Relaxed structures from a DFT study of these cases:
- a 2-atom Mn cluster on Ru(0001), with a quarter layer of O in hcp hollows (2×2)
- a single Mn adatom on Ru(0001), with a quarter layer of O in hcp hollows (2×2)
- a 3-atom Mn cluster on Ru(0001), with a quarter layer of O in hcp hollows (2×2)
- a 4-atom Mn cluster on Ru(0001), with a quarter layer of O in hcp hollows (2×2)
- a 5-atom Mn cluster on Ru(0001), with a quarter layer of O in hcp hollows (2×2)
- a 6-atom Mn cluster on Ru(0001), with a quarter layer of O in hcp hollows (2×2)

They can include metastable forms and reference structures, such as a clean host or a free molecule. Learned potentials proposed many of the starting structures, and made any amorphous part.

A slab (Mn6O4Ru64, net moment 7.9 μB), relaxed in PBEsol with the first 32 atoms held:
74
Lattice="10.788 0 0 -5.394 9.3427 0 0 0 26" pbc="T T F"
Ru -0.004 1.56 2
Ru 2.693 1.56 2
Ru 5.39 1.56 2
Ru 8.087 1.56 2
Ru -1.353 3.896 2
Ru 1.344 3.896 2
Ru 4.041 3.896 2
Ru 6.738 3.896 2
Ru -2.701 6.231 2
Ru -0.004 6.231 2
Ru 2.693 6.231 2
Ru 5.39 6.231 2
Ru -4.05 8.567 2
Ru -1.353 8.567 2
Ru 1.344 8.567 2
Ru 4.041 8.567 2
Ru 1.344 0.781 4.126
Ru 4.041 0.781 4.126
Ru 6.738 0.781 4.126
Ru 9.435 0.781 4.126
Ru -0.004 3.117 4.126
Ru 2.693 3.117 4.126
Ru 5.39 3.117 4.126
Ru 8.087 3.117 4.126
Ru -1.353 5.453 4.126
Ru 1.344 5.453 4.126
Ru 4.041 5.453 4.126
Ru 6.738 5.453 4.126
Ru -2.701 7.788 4.126
Ru -0.004 7.788 4.126
Ru 2.693 7.788 4.126
Ru 5.39 7.788 4.126
Ru 2.682 1.547 6.244
Ru 8.097 1.547 6.244
Ru -0.004 1.564 6.174
Ru 5.39 1.57 6.209
Ru -1.331 3.894 6.242
Ru 1.323 3.894 6.242
Ru 4.058 3.904 6.248
Ru 6.722 3.904 6.248
Ru -2.708 6.229 6.201
Ru -0.004 6.216 6.231
Ru 2.699 6.229 6.201
Ru 5.39 6.213 6.246
Ru -4.043 8.585 6.236
Ru -1.369 8.58 6.237
Ru 1.36 8.58 6.237
Ru 4.035 8.585 6.236
Ru 2.694 3.118 8.268
Ru 8.085 3.118 8.268
Ru 5.39 3.196 8.348
Ru 4.108 5.414 8.344
Ru 6.671 5.414 8.344
Ru 5.39 7.787 8.265
Ru 1.377 0.764 8.381
Ru 3.987 0.778 8.386
Ru 6.792 0.778 8.386
Ru 9.402 0.764 8.381
Ru -0.004 3.177 8.397
Ru -1.337 5.414 8.379
Ru 1.329 5.414 8.379
Ru -2.737 7.827 8.374
Ru -0.004 7.777 8.355
Ru 2.728 7.827 8.374
O -0.004 1.574 9.59
O 5.39 1.645 9.66
O -2.807 6.171 9.691
O 2.798 6.171 9.691
Mn -0.004 4.825 10.412
Mn -1.304 7.112 10.414
Mn 1.296 7.112 10.414
Mn -2.721 9.325 10.406
Mn 2.713 9.325 10.406
Mn -0.004 9.224 10.477

A slab (Mn6O4Ru64, net moment 9.5 μB), relaxed in RPBE with the first 32 atoms held:
74
Lattice="10.788 0 0 -5.394 9.3427 0 0 0 26" pbc="T T F"
Ru -0.004 1.56 2
Ru 2.693 1.56 2
Ru 5.39 1.56 2
Ru 8.087 1.56 2
Ru -1.353 3.896 2
Ru 1.344 3.896 2
Ru 4.041 3.896 2
Ru 6.738 3.896 2
Ru -2.701 6.231 2
Ru -0.004 6.231 2
Ru 2.693 6.231 2
Ru 5.39 6.231 2
Ru -4.05 8.567 2
Ru -1.353 8.567 2
Ru 1.344 8.567 2
Ru 4.041 8.567 2
Ru 1.344 0.781 4.126
Ru 4.041 0.781 4.126
Ru 6.738 0.781 4.126
Ru 9.435 0.781 4.126
Ru -0.004 3.117 4.126
Ru 2.693 3.117 4.126
Ru 5.39 3.117 4.126
Ru 8.087 3.117 4.126
Ru -1.353 5.453 4.126
Ru 1.344 5.453 4.126
Ru 4.041 5.453 4.126
Ru 6.738 5.453 4.126
Ru -2.701 7.788 4.126
Ru -0.004 7.788 4.126
Ru 2.693 7.788 4.126
Ru 5.39 7.788 4.126
Ru -0.004 1.556 6.234
Ru 2.693 1.547 6.326
Ru 8.098 1.545 6.287
Ru 5.392 1.569 6.262
Ru -1.333 3.898 6.294
Ru 1.338 3.881 6.277
Ru 4.049 3.898 6.309
Ru 6.715 3.907 6.305
Ru -2.707 6.226 6.252
Ru -0.015 6.223 6.272
Ru 2.697 6.238 6.282
Ru 5.384 6.213 6.307
Ru -4.039 8.582 6.318
Ru -1.357 8.574 6.317
Ru 1.352 8.588 6.277
Ru 4.042 8.589 6.275
Ru 8.083 3.125 8.345
Ru 5.387 7.788 8.347
Ru 6.813 0.788 8.45
Ru 2.693 3.155 8.393
Ru 1.298 5.407 8.406
Ru 6.697 5.418 8.437
Ru 0.04 7.765 8.446
Ru 1.389 0.766 8.508
Ru 4.025 0.788 8.546
Ru 9.382 0.77 8.453
Ru -0.006 3.145 8.481
Ru 5.39 3.193 8.453
Ru -1.352 5.413 8.519
Ru 4.026 5.48 8.483
Ru -2.715 7.809 8.511
Ru 2.728 7.823 8.463
O -0.066 1.53 9.731
O 5.521 1.631 9.859
O -2.789 6.169 9.885
O 3.453 6.77 10.134
Mn 1.646 6.803 10.522
Mn 0.189 4.691 10.617
Mn -1.191 7.011 10.587
Mn -2.68 9.308 10.615
Mn 0.281 9.149 10.657
Mn 0.248 6.938 12.507

A slab (Mn6O4Ru64, net moment 10 μB), relaxed in PBEsol with the first 32 atoms held:
74
Lattice="10.788 0 0 -5.394 9.3427 0 0 0 26" pbc="T T F"
Ru -0.004 1.56 2
Ru 2.693 1.56 2
Ru 5.39 1.56 2
Ru 8.087 1.56 2
Ru -1.353 3.896 2
Ru 1.344 3.896 2
Ru 4.041 3.896 2
Ru 6.738 3.896 2
Ru -2.701 6.231 2
Ru -0.004 6.231 2
Ru 2.693 6.231 2
Ru 5.39 6.231 2
Ru -4.05 8.567 2
Ru -1.353 8.567 2
Ru 1.344 8.567 2
Ru 4.041 8.567 2
Ru 1.344 0.781 4.126
Ru 4.041 0.781 4.126
Ru 6.738 0.781 4.126
Ru 9.435 0.781 4.126
Ru -0.004 3.117 4.126
Ru 2.693 3.117 4.126
Ru 5.39 3.117 4.126
Ru 8.087 3.117 4.126
Ru -1.353 5.453 4.126
Ru 1.344 5.453 4.126
Ru 4.041 5.453 4.126
Ru 6.738 5.453 4.126
Ru -2.701 7.788 4.126
Ru -0.004 7.788 4.126
Ru 2.693 7.788 4.126
Ru 5.39 7.788 4.126
Ru 8.099 1.546 6.237
Ru -0.006 1.562 6.192
Ru 5.393 1.564 6.216
Ru -1.329 3.894 6.237
Ru 1.323 3.889 6.237
Ru 6.719 3.908 6.249
Ru -2.71 6.224 6.199
Ru -0.002 6.211 6.225
Ru 2.698 6.238 6.215
Ru 5.389 6.211 6.248
Ru -4.043 8.588 6.233
Ru -1.368 8.581 6.235
Ru 1.366 8.583 6.238
Ru 4.03 8.585 6.237
Ru 2.685 1.545 6.253
Ru 4.054 3.906 6.253
Ru 5.391 7.788 8.249
Ru 9.366 0.747 8.348
Ru 2.693 3.124 8.276
Ru 8.083 3.124 8.252
Ru 4.097 5.417 8.349
Ru 6.672 5.416 8.343
Ru 0.005 7.778 8.34
Ru 1.391 0.758 8.388
Ru 3.996 0.782 8.408
Ru 6.817 0.771 8.36
Ru -0.003 3.191 8.39
Ru 5.387 3.199 8.35
Ru -1.333 5.416 8.394
Ru 1.336 5.406 8.384
Ru -2.745 7.83 8.366
Ru 2.716 7.875 8.375
O -0.062 1.547 9.533
O 5.491 1.63 9.662
O -2.796 6.187 9.674
O 2.824 6.316 9.698
Mn -1.267 7.078 10.332
Mn 1.207 6.951 10.397
Mn -2.684 9.234 10.432
Mn 0.079 9.192 10.437
Mn -0.029 4.833 10.473
Mn -0.134 7.106 12.254
